Ti2CN (space group I41/amd), Ru on N's site, an ordered alloy | optB86b-vdW on r²SCAN geometries (remark: not checked against measurements) | solution energy of Ru relative to bulk Ru and N$_2$: 8.31 eV